{"compound": "Ba2FeS3", "space_group": "Pnma", "method": "r2SCAN+rVV10 shifted to the HSE06 gap", "n(0)": 2.22, "electronic contribution to the dielectric constant": 4.94, "refractive index at 589 nm": 2.35, "long-wavelength refractive-index anisotropy": 0.054, "birefringence (λ = 589 nm)": 0.087, "photon energy at which the direct absorption coefficient reaches 1 μm⁻¹ [eV]": 2.47}
{"compound": "BaLa2Mn3O9", "space_group": "P-3c1", "method": "r2SCAN+U", "net magnetic moment μ [Bohr magnetons per atom]": 0.7}
{"compound": "MnO8S2", "space_group": "C2/m", "method": "r2SCAN+U+rVV10", "bandgap pressure coefficient αP [meV/GPa]": 20.2, "calculated bandgap volume deformation potential αV [eV]": -0.33, "calculated rate of change of the minimum vertical gap with the natural logarithm of volume [eV]": -0.76, "normalized volume derivative of the magnetic moment, (V/M)(dM/dV)": 0.10, "bulk modulus of elasticity [GPa]": 16.5}
{"compound": "C13H15NO5", "space_group": "P-1", "method": "r2SCAN+rVV10", "dNN(H–N) [Å]": 1.04, "dNN(C–H) [Å]": 1.08, "dNN(C–O) [Å]": 1.22, "shortest C–C bond length [Å]": 1.36}